compound & case & method & remark & workfunction [eV] \\
\hline
diindium tritelluride (In₂Te₃) & ultrathin sheet, biaxial strain ε∥ = +2.25% & r2SCAN+D3(BJ) & - & 5.71 \\
GeSb₂S₄ & ultrathin sheet, lattice fixed to that of GeSb₂Se₄ & revPBE & doubtful & 6.35 \\
WNbS₂Se₂ & ultrathin sheet & r²SCAN & doubtful & 5.92 \\
Nb₄SiS₄ & ultrathin sheet & LAK & - & 5.54 \\
TaSe2 & sheet & PBEsol & - & 4.70 \\
NbWS₃Se & ultrathin sheet & r²SCAN & doubtful & 5.99 \\
Pt₂STe & ultrathin sheet & r²SCAN & doubtful & 4.69 \\
HfTaSn2S8 & sheet, +1.5% biaxial strain in its plane & LDA & - & 6.07 \\
SnHfS₃Se & ultrathin sheet & PBEsol & doubtful & 6.31 \\
GaAgSSe & ultrathin sheet & r2SCAN+D3(BJ) & doubtful & 5.73 \\
VHfS2Se2 & sheet & PBE & - & 5.63 \\
FeVBr₆ & ultrathin sheet, biaxial strain ε∥ = +1.6% & PBEsol & not the ground state & 5.79 \\
SnTiSe₄ & ultrathin sheet, lattice fixed to that of HfSnSe₄ & WC & - & 5.99 \\
NbSSe & ultrathin sheet, biaxial strain ε∥ = -1.5% & AM05 & doubtful & 5.60 \\
NbMoSe4 & sheet & PBE & - & 5.48 \\
Hf3ZrSe4Te4 & sheet & PBEsol & - & 4.86 \\
titanium diselenide (TiSe₂) & ultrathin sheet, biaxial strain ε∥ = +1% & revPBE & doubtful & 5.23 \\
Nb2WMoS6Se2 & sheet, -0.75% biaxial strain in its plane & PBEsol & doubtful & 5.90 \\
TiSTe & ultrathin sheet, uniaxial strain of +2% parallel to the shortest primitive vector & r2SCAN+SOC & doubtful & 5.03 \\
ReSSe & ultrathin sheet, lattice fixed to that of WSSe & PBEsol & doubtful & 4.31 \\
molybdenum ditelluride (MoTe₂) & ultrathin sheet & BLYP & - & 4.46 \\
TiZrTe₄ & ultrathin sheet & PBE & - & 4.79 \\
TaHf₂S₂Se₄ & ultrathin sheet, biaxial strain ε∥ = +1.5% & PBEsol & - & 5.06 \\
PbFe₂GeI₂ & ultrathin sheet, lattice fixed to that of Al₂PbGeI₂ & PBEsol & doubtful & 4.18 \\